Calculated properties

DFT (r2SCAN) gives orthorhombic FeTa$_{2}$CAs in Cmcm, No. 63 a total magnetic moment per atom of 0.00 μ_B/atom.
DFT (r2SCAN) predicts that V3Cr2IrSi2 in Pmm2 has a total magnetic moment per atom of 0.00 μ_B/atom.
HSEsol gives trigonal PbAs$_{2}$O$_{6}$ in P$\bar{3}$1m, No. 162 a total magnetic moment per atom of 0.00 μ_B/atom.
r²SCAN+U gives monoclinic K$_{2}$MnPdCl$_{6}$ (potassium manganese palladium chloride) in P2$_{1}$/c, No. 14 a total magnetic moment per atom of 0.30 μ_B/atom.